MACE-MPA-0 (machine-learned potential) gives Ti3Ni2Ga3 (No. 189) an elastic stiffness c44 of 75.79 GPa, a Voigt-Reuss-Hill Poisson ratio ν_VRH of 0.307, a polycrystalline longitudinal sound velocity of 5.620 km s⁻¹, an aggregate shear-wave velocity VS of 2.964 km s⁻¹ and an elastic-constant Debye temperature TD of 403.8 K.

PET-OMat-S (machine-learned potential) predicts that Ru3AgCo3 (No. 160) has an elastic stiffness c44 of 69.89 GPa, a Voigt-Reuss-Hill Poisson ratio ν_VRH of 0.293, a polycrystalline longitudinal sound velocity of 5.469 km s⁻¹, an aggregate shear-wave velocity VS of 2.961 km s⁻¹ and an elastic-constant Debye temperature TD of 415.8 K.

MACE-MPA-0 (machine-learned potential) gives La2ScO2 (I4/mmm) (remark: doubtful: it relaxed to a cell whose proportions differ from the given one's by over 8%) an elastic stiffness c44 of 3.70 GPa and a Voigt-Reuss-Hill Poisson ratio ν_VRH of 0.344.

SevenNet-l3i5 (machine-learned potential) predicts that Li3AcBi2 (No. 164) has an elastic stiffness c44 of 14.58 GPa, a Voigt-Reuss-Hill Poisson ratio ν_VRH of 0.344, a polycrystalline longitudinal sound velocity of 2.775 km s⁻¹, an aggregate shear-wave velocity VS of 1.354 km s⁻¹ and an elastic-constant Debye temperature TD of 151.8 K.

SevenNet-0 (machine-learned potential) predicts that RhFeNi2O6 (No. 146) (R3 atomic arrangement with 50% mixed pairs) has an elastic stiffness c44 of 55.31 GPa, a maximum zone-centre vibrational frequency of the computational cell of 523.0 cm^-1, a total energy with respect to the R3 configuration with 100% unlike-atom pairs of 5.934 meV atom⁻¹, a Voigt-Reuss-Hill Poisson ratio ν_VRH of 0.319, a polycrystalline longitudinal sound velocity of 5.650 km s⁻¹ and an aggregate shear-wave velocity VS of 2.915 km s⁻¹.

Stillinger-Weber (force field) gives HgCd4S2Te3 (No. 160) an elastic stiffness c44 of 21.66 GPa, a Voigt-Reuss-Hill Poisson ratio ν_VRH of 0.292, a polycrystalline longitudinal sound velocity of 3.591 km s⁻¹, an aggregate shear-wave velocity VS of 1.947 km s⁻¹ and an elastic-constant Debye temperature TD of 208.1 K.

SevenNet-l3i5 (machine-learned potential) gives HfV3 (No. 129) an elastic stiffness c44 of 22.68 GPa, a Voigt-Reuss-Hill Poisson ratio ν_VRH of 0.417, a polycrystalline longitudinal sound velocity of 4.534 km s⁻¹, an aggregate shear-wave velocity VS of 1.714 km s⁻¹ and an elastic-constant Debye temperature TD of 231.2 K.

MACE-MPA-0 (machine-learned potential) predicts that Ga2GeN (No. 194) has an elastic stiffness c44 of 5.99 GPa, a Voigt-Reuss-Hill Poisson ratio ν_VRH of 0.413, a polycrystalline longitudinal sound velocity of 3.610 km s⁻¹, an aggregate shear-wave velocity VS of 1.391 km s⁻¹ and an elastic-constant Debye temperature TD of 191.2 K.

MACE-MPA-0 (machine-learned potential) gives TiMoN2 (R-3m) an elastic stiffness c44 of 141.9 GPa, a Voigt-Reuss-Hill Poisson ratio ν_VRH of 0.320, a polycrystalline longitudinal sound velocity of 7.728 km s⁻¹, an aggregate shear-wave velocity VS of 3.979 km s⁻¹ and an elastic-constant Debye temperature TD of 617.7 K.

PET-OMAD-S (machine-learned potential) predicts that SnSi5CGe5 (No. 156) has an elastic stiffness c44 of 36.63 GPa, a Voigt-Reuss-Hill Poisson ratio ν_VRH of 0.289, an empirically estimated Vickers hardness of 5.770 GPa, a polycrystalline longitudinal sound velocity of 5.455 km s⁻¹, an aggregate shear-wave velocity VS of 2.972 km s⁻¹ and an elastic-constant Debye temperature TD of 361.9 K.

PBEsol gives MgCd3Te4 (P-43m) an elastic stiffness c44 of 18.51 GPa, a Voigt-Reuss-Hill Poisson ratio ν_VRH of 0.350, a polycrystalline longitudinal sound velocity of 3.285 km s⁻¹, an aggregate shear-wave velocity VS of 1.576 km s⁻¹ and an elastic-constant Debye temperature TD of 162.8 K.

MACE-MPA-0 (machine-learned potential) gives Ni6ZnSn (No. 187) an elastic stiffness c44 of 57.97 GPa, a Voigt-Reuss-Hill Poisson ratio ν_VRH of 0.324, a polycrystalline longitudinal sound velocity of 5.278 km s⁻¹, an aggregate shear-wave velocity VS of 2.694 km s⁻¹ and an elastic-constant Debye temperature TD of 390.0 K.

SevenNet-0 (machine-learned potential) gives Ta8Nb2VMo (No. 139) an elastic stiffness c44 of 17.55 GPa, a Voigt-Reuss-Hill Poisson ratio ν_VRH of 0.447, a polycrystalline longitudinal sound velocity of 4.132 km s⁻¹, an aggregate shear-wave velocity VS of 1.275 km s⁻¹ and an elastic-constant Debye temperature TD of 165.9 K.

MACE-MPA-0 (machine-learned potential) predicts that Mn4Fe2GeSi (P-4m2) has an elastic stiffness c44 of 132.2 GPa, a Voigt-Reuss-Hill Poisson ratio ν_VRH of 0.260, a polycrystalline longitudinal sound velocity of 5.724 km s⁻¹, an aggregate shear-wave velocity VS of 3.262 km s⁻¹ and an elastic-constant Debye temperature TD of 480.4 K.

PBEsol predicts that Ti3Ta2AlC2 (No. 156) (in the unit cell of Zr3Ta2AlC2) has an elastic stiffness c44 of 5.62 GPa and a largest single-site spin moment (m_max) of 0.520 μB.

SevenNet-0 (machine-learned potential) predicts that NiSnCl6 (No. 148) has an elastic stiffness c44 of 23.45 GPa, a Voigt-Reuss-Hill Poisson ratio ν_VRH of 0.149, a polycrystalline longitudinal sound velocity of 3.660 km s⁻¹, an aggregate shear-wave velocity VS of 2.351 km s⁻¹ and an elastic-constant Debye temperature TD of 266.7 K.

PET-MAD-S 1.6 (machine-learned potential) gives Zr5Cd2C3 (No. 166) an elastic stiffness c44 of 18.57 GPa, a Voigt-Reuss-Hill Poisson ratio ν_VRH of 0.326, a polycrystalline longitudinal sound velocity of 5.002 km s⁻¹, an aggregate shear-wave velocity VS of 2.542 km s⁻¹ and an elastic-constant Debye temperature TD of 327.9 K.

SevenNet-l3i5 (machine-learned potential) gives Mo2IrO6 (No. 164) (remark: not the ground state; doubtful: it relaxed to a cell whose proportions differ from the given one's by over 8%) an elastic stiffness c44 of 95.49 GPa, a Voigt-Reuss-Hill Poisson ratio ν_VRH of 0.391, a polycrystalline longitudinal sound velocity of 6.874 km s⁻¹, an aggregate shear-wave velocity VS of 2.906 km s⁻¹ and an elastic-constant Debye temperature TD of 443.9 K.

MACE-MPA-0 (machine-learned potential) gives MgCdZn5O7 (R3m) an elastic stiffness c44 of 29.27 GPa, a Voigt-Reuss-Hill Poisson ratio ν_VRH of 0.359, a polycrystalline longitudinal sound velocity of 5.624 km s⁻¹, an aggregate shear-wave velocity VS of 2.639 km s⁻¹ and an elastic-constant Debye temperature TD of 376.4 K.

rigid-ion Morse (force field) gives ZnGeO3 (No. 155) (in the unit cell of NiGeO3) an elastic stiffness c44 of 82.65 GPa, a Voigt-Reuss-Hill Poisson ratio ν_VRH of 0.293, a polycrystalline longitudinal sound velocity of 7.048 km s⁻¹, an aggregate shear-wave velocity VS of 3.814 km s⁻¹ and an elastic-constant Debye temperature TD of 595.1 K.

PET-OMat-S (machine-learned potential) predicts that Fe2RuAl3 (P4/mmm) has an elastic stiffness c44 of 109.8 GPa, a Voigt-Reuss-Hill Poisson ratio ν_VRH of 0.276, a polycrystalline longitudinal sound velocity of 6.383 km s⁻¹, an aggregate shear-wave velocity VS of 3.553 km s⁻¹ and an elastic-constant Debye temperature TD of 505.9 K.

MACE-MPA-0+D3(BJ) (machine-learned potential) gives AgCd2AlTe4 (No. 121) an elastic stiffness c44 of 19.09 GPa, a Voigt-Reuss-Hill Poisson ratio ν_VRH of 0.367, a polycrystalline longitudinal sound velocity of 3.228 km s⁻¹, an aggregate shear-wave velocity VS of 1.478 km s⁻¹ and an elastic-constant Debye temperature TD of 155.3 K.

r²SCAN predicts that In8As7Sb (No. 115) has an elastic stiffness c44 of 35.80 GPa, a Voigt-Reuss-Hill Poisson ratio ν_VRH of 0.288, an empirically estimated Vickers hardness of 4.068 GPa, a polycrystalline longitudinal sound velocity of 4.043 km s⁻¹, an aggregate shear-wave velocity VS of 2.206 km s⁻¹ and an elastic-constant Debye temperature TD of 237.5 K.

PET-MAD-S 1.6 (machine-learned potential) gives Si5GeSn4 (No. 160) an elastic stiffness c44 of 30.14 GPa, a Voigt-Reuss-Hill Poisson ratio ν_VRH of 0.266, an empirically estimated Vickers hardness of 5.075 GPa, a polycrystalline longitudinal sound velocity of 4.907 km s⁻¹, an aggregate shear-wave velocity VS of 2.771 km s⁻¹ and an elastic-constant Debye temperature TD of 309.4 K.